Simulation summary

| crystal | space group | system | method | calculated energy gap [eV] |
|---|---|---|---|---|
| NaPRb$_{2}$ | P6$_{3}$/mmc | (0001) biaxial strain, ε = +1.5% | rSCAN | 0.56 |